Computed values

- Nb2VCr21 (C2/m): MACE-MPA-0 (machine-learned potential) modulus of rigidity (Hill average) 100.1 GPa, Hill-averaged Young's modulus 262.1 GPa, ω_max(Γ) of the simulation cell 337.2 cm-1, energy relative to the composition-weighted average of VCr7 and NbCr7 in their P4/mmm forms 1.641 meV per atom, Poisson's ratio ν_H in the Hill approximation 0.308, v_L (polycrystal) 7.007 km s⁻¹
- (001) CoCu8 surface (I4/mmm), thickness t = 3.6 Å: r2SCAN meta-GGA magnetization M 0.2 Bohr magnetons per atom